First-principles data

r2SCAN+rVV10 predicts that a 5-layer stack of MoS2 in AbA BcB CbC BaB AbA stacking (stacking sequence read from the bottom up, capital letters denote anions) (remark: not checked against measurements) has an interlayer binding energy per interface of 22.24 meV/Å², a ΔV (top vacuum − bottom vacuum) of -112.6 mV and a vertical 2D polarization (up is positive) of -0.997 pC/m.
rev-vdW-DF2 predicts that parallel-stacked bilayer BN sliding from the Ab Bc to the Ab Ca configuration (ε<sub>xx</sub> = ε<sub>yy</sub> = -1%, atomic planes listed from the bottom, A/B/C for anions and a/b/c for cations) (remark: not checked against measurements; sensitive to the choice of valence shells) has an interlayer binding energy of 20.29 meV/Å², an interlayer sliding barrier of 3.99 meV per unit cell, a barrier height per unit area along the sliding path of 0.748 meV/Å² and an interlayer shear strength of 259 MPa.
r2SCAN+rVV10 gives AbA/CaC/AcA/CaC/AbA-stacked 5-layer WS<sub>2</sub> (stacking sequence read from the bottom up, capital letters denote anions) (remark: not checked against measurements) an interlayer binding energy per interface of 22.52 meV/Å², a ΔV (top vacuum − bottom vacuum) of 0.0 mV and a vertical 2D polarization (up is positive) of 0.000 pC/m.
rev-vdW-DF2 predicts that a parallel bilayer of WSe2 sliding from AbA BcB to AbA CaC stacking (at -1% biaxial strain, sites lettered from the bottom, anions in capitals) (remark: not checked against measurements; sensitive to the choice of valence shells) has an interlayer binding energy of 22.43 meV/Å², an interlayer sliding barrier of 15.67 meV per unit cell, a barrier height per unit area along the sliding path of 1.696 meV/Å² and an interlayer shear strength of 455 MPa.
rev-vdW-DF2 gives a bilayer of α-In2Se3 (fourfold side up) on α-In2Se3 (fourfold side down) sliding from AbBcA BcAaB to AbBcA CaBbC stacking (stacking sequence read from the bottom up, capital letters denote anions) (remark: not checked against measurements; sensitive to the choice of valence shells) an interlayer binding energy (in AbBcA BcAaB stacking) of 17.98 meV/Å² and a peak interlayer shear stress (out of AbBcA BcAaB stacking) of 458 MPa.
r2SCAN+rVV10 predicts that a 5-layer MoSe<sub>2</sub> slab with the stacking sequence AbA-CaC-AbA-CaC-AbA (stacking sequence read from the bottom up, capital letters denote anions) (remark: not checked against measurements) has an interlayer binding energy per interface of 21.73 meV/Å².